| formula | space group | system | functional | remark | result |
|---|---|---|---|---|---|
| PdPtSTe | R3m | 2D sheet, thickness of 3 layers | r2SCAN+D3(BJ) | - | mean nearest-neighbor separation 2.467 Å; z_max − z_min of the atomic positions 16.39 Å; average spacing between adjacent layers 6.315 Å |
| scandium orthoaluminate perovskite | Pnma | (001) slab, 9.8 Å slab | GGA-PBEsol | - | mean nearest-neighbor separation 1.915 Å; slab thickness between the outermost nuclei 9.004 Å; closest atom–atom distance 1.837 Å |
| Fe2AlB2 | Cmmm | (100) slab, 5.8 Å slab | GGA-PBEsol | - | mean nearest-neighbor separation 1.972 Å; slab thickness between the outermost nuclei 4.356 Å; closest atom–atom distance 1.745 Å |
| Pt2GeSi | Pmma | (100) slab, 7.5 Å slab | GGA-PBE | - | mean nearest-neighbor separation 2.473 Å; slab thickness between the outermost nuclei 5.284 Å; closest atom–atom distance 2.468 Å |
| Ni2GeNb | Pmmn | (100) surface, 4.0 Å film | GGA-PBE | - | mean nearest-neighbor separation 2.440 Å; slab thickness between the outermost nuclei 2.335 Å; closest atom–atom distance 2.435 Å |
| orthorhombic germanium(II) selenide | - | 2D sheet, thickness of 2 layers | rev-vdW-DF2 | - | mean nearest-neighbor separation 2.558 Å; z_max − z_min of the atomic positions 8.144 Å; average spacing between adjacent layers 5.553 Å |
| HfTi3 | Imm2 | (100) slab, 9.0 Å slab | GGA-PBEsol | - | mean nearest-neighbor separation 2.787 Å; slab thickness between the outermost nuclei 7.403 Å; closest atom–atom distance 2.737 Å |
| CrFeSb2 | P-3m1 | (10-10) surface, 6.8 Å film | GGA-PBEsol | - | mean nearest-neighbor separation 2.541 Å; slab thickness between the outermost nuclei 5.568 Å; closest atom–atom distance 2.538 Å |
| TiW2 | Fmmm | (100) slab, 9.5 Å slab | GGA-PBE | - | mean nearest-neighbor separation 2.623 Å; slab thickness between the outermost nuclei 7.909 Å; closest atom–atom distance 2.504 Å |
| trigonal tellurium | P3_121 | - | GGA-PBEsol | doubtful | mean nearest-neighbor separation 2.904 Å; closest atom–atom distance 2.904 Å |
| HfSiO4 | Cmmm | (010) surface, 13.0 Å film | GGA-PBEsol | - | mean nearest-neighbor separation 1.846 Å; slab thickness between the outermost nuclei 12.34 Å; closest atom–atom distance 1.737 Å |
| PtGa | - | (110) film, about 10 Å thick, with Mg for the outermost Ga | GGA-PBEsol | - | mean nearest-neighbor separation 2.519 Å; z_max − z_min of the atomic positions 9.962 Å; substituent–host NN distance in the slab 2.638 Å |
| anatase-type zirconium(IV) oxide | - | (110) slab, 7.1 Å slab | GGA-PBEsol | - | mean nearest-neighbor separation 1.993 Å; slab thickness between the outermost nuclei 5.862 Å; closest atom–atom distance 1.933 Å |
| Si5C2Ge3 | I-4m2 | (100) slab, 7.1 Å slab | GGA-PBE | - | mean nearest-neighbor separation 2.095 Å; slab thickness between the outermost nuclei 6.224 Å; closest atom–atom distance 1.844 Å |
| IrCo2Ga3 | P4/mmm | (110) surface, 6.2 Å film | GGA-PBEsol | - | mean nearest-neighbor separation 2.460 Å; slab thickness between the outermost nuclei 4.491 Å; closest atom–atom distance 2.375 Å |
| NbMoS4 | Pmma | 2D sheet, thickness of 2 layers | PBE+D3(BJ) | - | mean nearest-neighbor separation 2.418 Å; z_max − z_min of the atomic positions 9.118 Å; average spacing between adjacent layers 5.978 Å |
| NiSb2 | Pnnm | (010) surface, 12.7 Å film | GGA-PBE | - | mean nearest-neighbor separation 2.527 Å; slab thickness between the outermost nuclei 11.41 Å; closest atom–atom distance 2.488 Å |
| orthorhombic TiNiSi | Pnma | (010) slab, 7.3 Å slab | GGA-PBE | - | mean nearest-neighbor separation 2.366 Å; slab thickness between the outermost nuclei 5.796 Å; closest atom–atom distance 2.264 Å |
| MnCo | P-6m2 | (11-20) slab, 6.1 Å slab | GGA-PBEsol | doubtful | mean nearest-neighbor separation 2.323 Å; slab thickness between the outermost nuclei 4.664 Å; closest atom–atom distance 2.294 Å |
| NbCrC | P4/nmm | (100) surface, 6.2 Å film | GGA-PBEsol | - | mean nearest-neighbor separation 1.998 Å; slab thickness between the outermost nuclei 4.599 Å; closest atom–atom distance 1.884 Å |
| Cu4Zn | I4/m | (110) slab, 8.2 Å slab | GGA-PBE | - | mean nearest-neighbor separation 2.504 Å; slab thickness between the outermost nuclei 7.093 Å; closest atom–atom distance 2.465 Å |
| FeSbAs | Pmn2_1 | (100) slab, 7.5 Å slab | GGA-PBEsol | doubtful | mean nearest-neighbor separation 2.337 Å; slab thickness between the outermost nuclei 6.131 Å; closest atom–atom distance 2.236 Å |
| BaGeO3 | P212121 | (001) surface, 12.8 Å film | r²SCAN | - | mean nearest-neighbor separation 1.924 Å; slab thickness between the outermost nuclei 10.74 Å; closest atom–atom distance 1.709 Å |
| Ti2TaWN2 | P4mm | (110) slab, 8.6 Å slab | GGA-PBEsol | - | mean nearest-neighbor separation 2.055 Å; slab thickness between the outermost nuclei 6.890 Å; closest atom–atom distance 1.951 Å |